Calculated properties

ordered MgTe0.8S0.2 (I-4m2) was studied in the study of doping limits (r2SCAN+rVV10, against HSE06's band edges), where its depth of the n-type pinning level below the bottom of the conduction band equals -0.31 eV, its p-type doping limit above the VBM equals 0.33 eV and its larger of the doping-limit offsets E_C − E_lim(n) and E_lim(p) − E_V equals 0.33 eV. Within the study of doping limits (r2SCAN, against HSE06's band edges), AgF3 (C2/c) is found to have a depth of the n-type pinning level below the bottom of the conduction band of -0.65 eV. Within the study of doping limits (r2SCAN+rVV10, against HSE06's band edges), Bi3AsTe6 (R3m) is found to have a depth of the n-type pinning level below the bottom of the conduction band of 0.12 eV and a p-type doping limit above the VBM of 0.11 eV. Ag2HgSnTeSe3 (Cm) was studied in the study of doping limits (r2SCAN+rVV10, against HSE06's band edges), where its depth of the n-type pinning level below the bottom of the conduction band equals -0.22 eV and its p-type doping limit above the VBM equals 0.12 eV. Within the study of doping limits (r2SCAN, against HSE06's band edges), K2TaNbO6 (P-1) is found to have a depth of the n-type pinning level below the bottom of the conduction band of 0.11 eV. Sr3Sn2O7 (Cmcm) was studied in the study of doping limits (r2SCAN, against HSE06's band edges), where its depth of the n-type pinning level below the bottom of the conduction band equals -0.22 eV and its p-type doping limit above the VBM equals 1.11 eV. Within the study of doping limits (r2SCAN, against HSE06's band edges), SnGe4O9 (C2) is found to have a depth of the n-type pinning level below the bottom of the conduction band of 1.69 eV. Within the study of doping limits (r2SCAN+rVV10, against HSE06's band edges), alpha-GeSe (Pnma) is found to have a depth of the n-type pinning level below the bottom of the conduction band of 0.45 eV. Li2Mg3BeIn2Te8 (P-4) was studied in the study of doping limits (r2SCAN+rVV10, against HSE06's band edges), where its depth of the n-type pinning level below the bottom of the conduction band equals 0.99 eV, its p-type doping limit above the VBM equals 0.99 eV and its lower of the n-type and p-type doping limits equals 0.99 eV. Within the study of doping limits (r2SCAN, against HSE06's band edges), TiSi11N16 (Pm) is found to have a depth of the n-type pinning level below the bottom of the conduction band of -0.11 eV. Ga4SnSb2Se (I-42m) was studied in the study of doping limits (r2SCAN+rVV10, against HSE06's band edges), where its depth of the n-type pinning level below the bottom of the conduction band equals 0.41 eV and its p-type doping limit above the VBM equals 0.15 eV. Cs4SrHgF8 (P4/mbm) was studied in the study of doping limits (r2SCAN, against HSE06's band edges), where its depth of the n-type pinning level below the bottom of the conduction band equals 1.36 eV. BaCaSi (Pnma) was studied in the study of doping limits (r2SCAN+rVV10, against HSE06's band edges), where its depth of the n-type pinning level below the bottom of the conduction band equals -0.86 eV. HgCd2Se3 (Cc) was studied in the study of doping limits (r2SCAN+rVV10, against HSE06's band edges), where its depth of the n-type pinning level below the bottom of the conduction band equals -0.62 eV, its p-type doping limit above the VBM equals -0.06 eV and its lower of the n-type and p-type doping limits equals -0.62 eV. Within the study of doping limits (r2SCAN, against HSE06's band edges), InGa4Sb5 (I-4) is found to have a depth of the n-type pinning level below the bottom of the conduction band of -0.44 eV and a p-type doping limit above the VBM of -0.82 eV. ordered Ga0.5Al0.5Sb0.5As0.5 (R3m) was studied in the study of doping limits (r2SCAN+rVV10, against HSE06's band edges), where its depth of the n-type pinning level below the bottom of the conduction band equals -1.04 eV, its p-type doping limit above the VBM equals -0.71 eV and its lower of the n-type and p-type doping limits equals -1.04 eV. Y4PoTe5 (Pmc2_1) was studied in the study of doping limits (r2SCAN+rVV10, against HSE06's band edges), where its depth of the n-type pinning level below the bottom of the conduction band equals -1.12 eV and its p-type doping limit above the VBM equals -0.24 eV. KBiO3 (Pn-3) was studied in the study of doping limits (r2SCAN, against HSE06's band edges), where its depth of the n-type pinning level below the bottom of the conduction band equals -1.35 eV and its p-type doping limit above the VBM equals 1.89 eV. Within the study of doping limits (r2SCAN, against HSE06's band edges), CaIn2Se4 (Pnma) is found to have a depth of the n-type pinning level below the bottom of the conduction band of -0.05 eV and a p-type doping limit above the VBM of 0.29 eV. Within the study of doping limits (r2SCAN+rVV10, against HSE06's band edges), Hg2ZnSe3 (Cc) is found to have a depth of the n-type pinning level below the bottom of the conduction band of -0.61 eV, a p-type doping limit above the VBM of -0.15 eV and a lower of the n-type and p-type doping limits of -0.61 eV. Within the study of doping limits (r2SCAN+rVV10, against HSE06's band edges), Cd3TeSe2 (Fdd2) is found to have a depth of the n-type pinning level below the bottom of the conduction band of -0.68 eV, a p-type doping limit above the VBM of -0.09 eV and a lower of the n-type and p-type doping limits of -0.68 eV. Within the study of doping limits (r2SCAN, against HSE06's band edges), Ag2CrO4 (Fddd) is found to have a depth of the n-type pinning level below the bottom of the conduction band of 0.04 eV. ZnIn2GeN4 (I-4) was studied in the study of doping limits (r2SCAN, against HSE06's band edges), where its depth of the n-type pinning level below the bottom of the conduction band equals -1.33 eV and its p-type doping limit above the VBM equals 1.24 eV. Within the study of doping limits (r2SCAN+rVV10, against HSE06's band edges), MgCdSe2 (P-4m2) is found to have a depth of the n-type pinning level below the bottom of the conduction band of -0.47 eV and a p-type doping limit above the VBM of 0.15 eV.